Calculations on Al2ZnO4 spinel (biaxial ε∥ = -3%, (110) plane) with rigid-ion Morse (force field) yield an energy relative to the unstrained cell of 20.61 meV/atom and a mean in-plane stress, positive in tension of -11.72 GPa. With DFT (PBEsol), we obtain for rhombohedral CuAg3S2 (space group R-3m) a computed band gap of 1.42 eV. Experiment gives CuAg3S2 (jalpaite, I41/amd) an optical gap of 1.05 eV (optical reflectance).